| crystal | space group | case | functional | remark | result |
|---|---|---|---|---|---|
| CuNbO3 (copper niobium oxide) | R-3c | - | LDA | - | me* 0.51 m_0 |
| LuAgSe2 (lutetium silver selenide) | P2_12_12_1 | +2.4% uniaxial deformation along [100], cell otherwise fixed | AM05 | - | calculated Eg 1.3 eV |
| BaCuZrO4 | I4mm | - | PBE | doubtful | electronic DOS in a window of about ±0.2 eV centered on the Fermi energy 0.114 states/eV per atom |
| SrAl2Si2 (strontium aluminum silicide) | P-3m1 | - | PBEsol | - | mean atomic volume 22 Å3/atom |